Computed values

We ran HSE06 ΔSCF on r2SCAN geometries on the Ga-In pair (Ga_i–In_Ga) in gallium nitride (charge +1, atom: Ga with 3 N at 1.90 to 2.13 Å and 5 Ga at 2.24 to 2.64 Å, part of the defect) (remark: such values missed their lab check, which had only other elements) and found that its ΔBE(Ga 2p) vs. defect-free bulk is 0.46 eV.
We ran r2SCAN on r2SCAN+rVV10 geometries on a C atom (bonded to O and Co, and to Rh of the surface; one of 3 alike) of intact adsorbed Co(CO)3(NO) on bare Rh(111) (coverage 1.01 per nm²) (remark: at best metastable, as a reacted form is lower) and found that its ground-state q_Bader(C) is 0.87 e, its final-state Bader charge of C, including the core-hole charge is 0.20 e and its gain in QTAIM electron population of the adsorbate due to the core hole (exaggerates the charge transfer) is 1.06.
When B on Ga's site next to a vacancy of As in zinc-blende GaAs [F-43m] (net spin 1 μB at charge 0 and 0 μB at charge -1, in a metastable form at charge 0) is calculated with HSE (remark: the same atoms are lower as another defect; a lower electronic state was found; the pair isn't bound at some charges; one vibration describes it poorly; such values missed their lab check), the Huang–Rhys factor in charge state 0, starting from the geometry of charge state -1 is 43, the effective vibrational energy ħΩ of the charge 0 state along the 0/-1 configuration coordinate is 8 meV, the Huang–Rhys factor in charge state -1, starting from the geometry of charge state 0 is 35, the effective vibrational energy ħΩ of the charge -1 state along the 0/-1 configuration coordinate is 14 meV and the full width at half maximum of the emission band at 0 K for hole capture at charge -1 is 0.12 eV.
When the aqueous cleavage of the Si-O bond of Si(CH3)2F-OSiH3 (a cluster model of a low-k organosilicate) by water (helped by H3PO4) (3 further explicit waters, etchant at 1 mol/L, associative path) is calculated with ωB97M-V/SMD//B3LYP-D4 (remark: this method missed its lab check), the gas-phase ΔE_el part of the activation Gibbs energy at 25 °C is -19.6 kJ/mol, the continuum solvation term of the activation Gibbs energy ΔG‡ at 25 °C is 52.7 kJ/mol, the zero-point energy contribution to the Gibbs free energy of activation at 25 °C is -0.7 kJ/mol, the thermal enthalpy correction to ΔG‡ (excluding ZPE) at 25 °C is -2.8 kJ/mol and the entropy correction (-TΔS) to the Gibbs activation energy at 25 °C is 61.2 kJ/mol.
We ran RPBE-D3//r2SCAN+rVV10 on Ti(NMe2)4 adsorbed on a free monolayer of WS2 (coverage 0.72 × 10¹⁴ cm⁻², molecular state) (remark: not checked against measurements) and found that its adsorption energy, negative when adsorption is favourable is -0.80 eV.
We ran LDA on perovskite BaTiO3:Y,Al (2 Y_Ba + 2 Al_Ti per 8 f.u.) (single SQS, relaxed to zero stress) (remark: not checked against measurements) and found that its ΔE vs. 0.75 BaTiO3 (perovskite) + 0.25 YAlO3 (perovskite) is 310.2 meV per formula unit.
We ran r2SCAN on HSE06 geometries on Be on Ga's site next to Be on Ga's site in β-Ga2O3 [C2/m] (charge -1, spin 1/2, on the Ga site with 4 O at a mean 1.84 Å and the Ga site with 4 O at a mean 1.84 Å, about Cs symmetry, nucleus: O with 2 Be at 1.81 Å and 1 Ga at 2.12 Å, with the most spin) and found that its ¹⁷O quadrupole coupling constant is -12.2 MHz and its N↑ − N↓ in the atom's Voronoi cell is 0.829 electrons.
We ran r²SCAN on a Ge dangling bond back-bonded to three O atoms near the GeO2/Ge(110) interface (2.0 Å into the amorphous GeO2 from interface 2, total charge 0, reaction: Ge• + H2 → Ge-H + H) (remark: one path at one site in one model; an end point may not be fully relaxed; not checked against measurements) and found that its activation energy of the forward reaction is 1.23 eV.
We ran PBEsol on r2SCAN geometries on Al diffusing by the vacancy mechanism in cubic trimolybdenum silicide [Pm-3n] (Mo-site substitutional–vacancy pair, vacancy also on the Mo site) (remark: the same calculation in r2SCAN missed its lab check; an upper bound) and found that its E_a for diffusion at constant c_v is 2.12 eV.
We ran HSE on the H-N pair (H_i–N_O) in magnesium oxide (charge -1, spin 1/2, about Cs symmetry, nucleus: O with 1 H at 1.98 Å and 6 Mg at 2.05 to 2.19 Å, 1.98 Å from the atom with the most spin) (remark: this charge is never the stable one) and found that its isotropic hyperfine interaction with the oxygen-17 nucleus is -70.0 MHz, its anisotropic ¹⁷O hyperfine coupling constant b (A∥ = a + 2b) is -15.3 MHz, its ¹⁷O quadrupole coupling constant is -0.12 MHz, its N↑ − N↓ in the atom's Voronoi cell is 0.089 electrons, its integrated s spin density inside the atomic PAW sphere is 0.008 electrons and its atomic p spin population ρ_p (PAW sphere) is 0.074 electrons.
When the etch step H2O2(g) → H2O (near the surface, with no covalent bond to it) + O (on the site's neighbour Si and a further Si), with the surface's Si-Si parted (the first reaction of H2O2 near the Si-Si back bond of (*Si)2(*SiH)SiH; biaxially strained by -2%) on hydrogen-passivated Si(100)-2×1 surface with one hydrogen atom on each dimer atom (1.14 nm² surface cell) is calculated with RPBE//r2SCAN+rVV10 (remark: r2SCAN+rVV10 missed its lab check on barriers; a structure isn't fully relaxed; another bond may react more easily), the backward activation energy E_a,b is 2.95 eV.
When aqueous-phase scission of the germanium–oxygen bond in Ge(OGeH3)2(OH)-OGeH3 (a molecular model for GeO2) by H2O2 (whose oxygen–oxygen bond stays intact) (3 additional explicit water molecules, 1 M etchant, associative mechanism) is calculated with PBE0-D3(BJ)/SMD//B3LYP-D4 (remark: this method missed its lab check; the change with temperature is unreliable), the common logarithm of the transition-state theory (TST) rate per bond per second in 1 molar etchant at 80 °C is 1.6.
When the reaction O-Mg(C5H5)* + H2 → O-MgH* + CpH (co-reactant's ligand exchange; following O-H* + MgCp2 → O-Mg(C5H5)* + CpH; the grafted Mg is bonded to one O and one OH of the surface) on (101)-oriented alpha-cristobalite SiO2 with a silanol number of 4.9 OH/nm2 (all single silanols) (1.63 nm² supercell) is calculated with RPBE//r2SCAN+rVV10 (remark: r2SCAN+rVV10 missed its lab check on barriers), the activation energy from the adsorbed state is 0.96 eV, the saddle-point energy relative to the reactant asymptote is 1.13 eV, the reverse energy barrier from the product state before desorption is 0.40 eV and the overall E_a (max. rise from any state to a later state, incl. desorption) is 1.13 eV.
We ran PBEsol on HSE06 geometries on Se incorporated on the O sublattice (Se_O) in monoclinic zirconia (charge -1, spin 1/2, on the O site with 3 Zr at a mean 2.09 Å, about C1 symmetry, nucleus: Se with 4 Zr at 2.48 to 2.96 Å and 3 O at 2.68 to 2.79 Å, part of the defect, 2.49 Å from the atom with the most spin) (remark: the isotropic part lacks core polarization; in a test radical the isotropic part was over 25% off the all-electron value) and found that its isotropic ⁷⁷Se hyperfine coupling constant is -14.9 MHz and its uniaxial hyperfine parameter (A∥ − A_iso)/2 of selenium-77 is -1.36 MHz.
When the band of the antisymmetric Mo-Cl stretch of Cl bonded to Mo and Ru (one mode per cell) at the reacting site after the step MoCl3* → MoCl2* + Cl* (earlier: MoCl5 dissociates at its bond to Cl, then the fragment gives Cl to the face) on bare Ru(0001) (1.0 nm² cell) is calculated with rev-vdW-DF2 (remark: not checked against measurements; other bonds also changed, which the equation doesn't show; the product may have lower forms), the per-cell infrared absorption intensity for light polarized normal to the surface is 0.1 km/mol.
We ran ωB97M-V/SMD//B3LYP-D4 on the aqueous cleavage of the Si-H bond of SiH-H on an edge of a ten-atom cage cut from silicon and capped with H, as on a (100) face (a cluster model of silicon) by F⁻ with NH4⁺ (extra explicit H2O: 3, etchant: 1 mol/L, preassociated, pathway: direct, no adduct) (remark: this method missed its lab check; a lower path may exist) and found that its Gibbs free energy barrier at 25 °C (largest rise from the reactants or any preceding minimum) is 96.0 kJ/mol and its log10 of the reaction rate per bond in 1/s from the Eyring equation at 25 °C with the preassociated etchant complex at 1 M is -4.0.
When tetragonal (P42/nmc) Hf0.5Zr0.5O2 with Ge on 6.25% of the cation sites and Ti on 6.25% of the cation sites (stress-free, one quasi-random Hf14Zr14Ge2Ti2O64 cell) is calculated with HSE06 on r2SCAN+rVV10 geometries (remark: not checked against measurements), the highest occupied electronic level measured from that of the polar Pca2_1 structure, with energies lined up at the anions is -0.05 eV and the conduction band minimum relative to that of the polar Pca21 phase (aligned at the anions) is -0.09 eV.
We ran LC-ωPBE-D3(BJ)/SMD//B3LYP-D4 on Si–O bond cleavage in Si(OH)2F-OSiH3 (a cluster model of SiO2) by F⁻ in aqueous solution (1 extra explicit H2O, 1 M etchant, associative mechanism) (remark: this method missed its lab check; the change with temperature is unreliable; with so few waters the barrier may be far off) and found that its common logarithm of the transition-state theory (TST) rate per bond per second in 1 molar etchant at 80 °C is 2.7.
When a shorted capacitor of wurtzite ZnO (0001) between Co(0001) electrodes (8 cation planes thick, hcp Co strained to fit the film, abrupt single-domain model, planes counted from the interface that the polarization points away from) is calculated with r2SCAN+rVV10 (remark: not checked against measurements; an electrode reconstructed), the out-of-plane polar displacement of cations relative to anions in cation layer 1 is 0.66 Å, the out-of-plane polar displacement of cations relative to anions in cation layer 2 is 0.65 Å, the out-of-plane polar displacement of cations relative to anions in cation layer 3 is 0.65 Å, the out-of-plane polar displacement of cations relative to anions in cation layer 4 is 0.65 Å, the out-of-plane polar displacement of cations relative to anions in cation layer 5 is 0.65 Å and the out-of-plane polar displacement of cations relative to anions in cation layer 6 is 0.64 Å.
We ran HSE06 on r2SCAN geometries on an O atom (bonded to 3 Ga at 1.84 to 1.89 Å) (the 2nd highest in coupling of 3 such) in amorphous In-Ga oxide (In:Ga = 1:5) (defect-free, quenched sample 6) (remark: such values missed their lab check; a learned potential made the glass) and found that its ¹⁷O quadrupolar coupling constant C_Q is 5.50 MHz.
When an N atom (in C11H22HfN3; bonded to 2 C and Hf; one of 2 alike) of reacted HfCp(NMe2)3 (split into C11H22HfN3 (on Al and Ru) and H (on Ru)) on pristine RuAl(110) (surface coverage 1.00 nm⁻²) is calculated with r2SCAN ΔSCF on r2SCAN+rVV10 geometries (remark: not checked against measurements; other products may be lower; the hole is probably overscreened in this small cell), the core-level N 1s binding-energy shift (relative to N bonded to 2 C and Hf in gaseous HfCp(NMe2)3, a mean over 3 such atoms, after adding the adsorbate-free surface's work function) is -0.31 eV and the final-state (screening) part of the N 1s shift (relative to N bonded to 2 C and Hf in gaseous HfCp(NMe2)3, a mean over 3 such atoms, after adding the adsorbate-free surface's work function) is -1.56 eV.
We ran transition-state theory on HSE06-D3(BJ)//r2SCAN+rVV10 on the reaction O-AlMe2* + N2O → O-AlMe(OMe)* + N2 (oxidant's insertion; following O-H* + AlMe3 → O-AlMe2* + CH4; the grafted Al is bonded to one O and one OH of the surface) on hydroxylated α-Al2O3(0001), with 15.3 bridging OH per nm² (1.37 nm² cell) (remark: not checked against measurements) and found that its log10[k(300 °C)/s⁻¹], starting from the adsorbed state is -4.2 and its log10[k(400 °C)/s⁻¹], starting from the adsorbed state is -1.8.
When La/Ta-codoped Hf0.5Zr0.5O2 in the antipolar Pbca phase, 6.25 cation% La and 6.25 cation% Ta (film constrained in plane to the (001) net of the polar phase, biaxially strained by +2%, own lowest-energy orientation, alloy modeled by one Hf14Zr14La2Ta2O64 SQS) is calculated with LDA (remark: not checked against measurements), the total energy relative to the ferroelectric orthorhombic (Pca2_1) film is -20.2 meV per formula unit.
We ran HSE on the Ti-Si pair (Ti_Al–Si_Al) in aluminum nitride (charge 0, spin 1, about C1 symmetry, nucleus: Al with 4 N at 1.85 to 1.91 Å, 2.95 Å from the atom with the most spin) (remark: the isotropic part lacks core polarization) and found that its smallest-magnitude principal component of A(²⁷Al) is 7.24 MHz, its aluminum-27 A-tensor principal value ranked second by magnitude is 7.82 MHz and its largest-magnitude principal component of A(²⁷Al) is 8.75 MHz.